Computed values

Q: What does rev-vdW-DF2 give for monolayer MoS2 on a polar monolayer of α-In2Se3-type Al2Se3 (2×2 on √3×√3 cells, rotated by 30°, the polar layer strained to fit, the polar layer's dipole away from MoS2, which lies on its sixfold side) (remark: not checked against measurements)?
A: The interlayer binding energy E_b is 16.81 meV/Å², the interlayer separation measured between the facing planes of atoms is 3.380 Å and the voltage of the top-side vacuum with respect to the bottom-side vacuum is -1.896 V.